r²SCAN run on La2LuSn2 [Immm, no. 71] finished: bulk modulus B_0 = 57 GPa
GGA-PBEsol run on Au9CuNi2 [Cmmm, no. 65] finished: bulk modulus B_0 = 180 GPa